With r²SCAN+D3, we obtain for Ba₅In₄S₇Te₄ (Imm2) a formation energy from the elements of -1.58 eV per atom.
Calculations on zircon-type ZrSiO₄ with DFT-PBEsol yield a formation energy from the elements of -3.22 eV per atom. When ZrSiO4 (I41/amd) is measured, the formation enthalpy is -3.5125 eV/atom (zircon, 298 K).